{"compound": "monoclinic Cs2LaYSe4", "space_group": "P2/m", "method": "r2SCAN+rVV10", "energy separation ΔE to the next valence band [eV]": 0.00}
{"compound": "tetragonal KLiZnSe2", "space_group": "I-4m2", "method": "r2SCAN meta-GGA", "energy separation ΔE to the next valence band [eV]": 0.00}
{"compound": "trigonal K3Ca2HgF9", "space_group": "P-3m1", "method": "r2SCAN meta-GGA", "energy separation ΔE to the next valence band [eV]": 0.00}
{"compound": "TlSb(AsO4)2", "space_group": "P-3", "method": "r2SCAN meta-GGA", "energy separation ΔE to the next valence band [eV]": 0.75}
{"compound": "monoclinic C8H18N4O5", "space_group": "C2", "method": "r2SCAN+rVV10", "energy separation ΔE to the next valence band [eV]": 0.02}
{"compound": "orthorhombic Ba3SrPtBi2", "space_group": "Immm", "method": "r2SCAN+rVV10", "energy separation ΔE to the next valence band [eV]": 0.04}
{"compound": "Zn8O2(BO3)3(OH)3", "space_group": "R32", "method": "r2SCAN meta-GGA", "energy separation ΔE to the next valence band [eV]": 0.00}
{"compound": "triclinic C14H15Cl2NS", "space_group": "P-1", "method": "r2SCAN+rVV10", "energy separation ΔE to the next valence band [eV]": 0.01}
{"compound": "monoclinic AgAl2Te3Br", "space_group": "Cm", "method": "r2SCAN+rVV10", "energy separation ΔE to the next valence band [eV]": 0.57}
{"compound": "chalcopyrite BeSnAs2", "method": "r2SCAN meta-GGA", "energy separation ΔE to the next valence band [eV]": 0.00}
{"compound": "orthorhombic LaMoB4", "space_group": "Pbam", "method": "r2SCAN meta-GGA", "energy separation ΔE to the next valence band [eV]": 0.00}
{"compound": "CaGeF4", "space_group": "Amm2", "method": "r2SCAN meta-GGA", "energy separation ΔE to the next valence band [eV]": 2.59}
{"compound": "triclinic C12H18O5", "space_group": "P-1", "method": "r2SCAN+rVV10", "energy separation ΔE to the next valence band [eV]": 0.01}
{"compound": "triclinic C10H17Cl5ORuS2", "space_group": "P-1", "method": "r2SCAN+rVV10", "energy separation ΔE to the next valence band [eV]": 0.16}
{"compound": "tetragonal S4N2", "space_group": "P4_2nm", "method": "r2SCAN+rVV10", "energy separation ΔE to the next valence band [eV]": 0.00}
{"compound": "Cs2Au2TiTe4", "space_group": "C222", "method": "r2SCAN+rVV10", "energy separation ΔE to the next valence band [eV]": 0.30}